At the WC level, TaNbN$_2$ (space group #187) (on the lattice of HfTaN2) shows a density of states within about 0.2 eV of the Fermi level of 0.206 states/eV per atom and a mean Fermi velocity of 4.810 10⁵ m/s.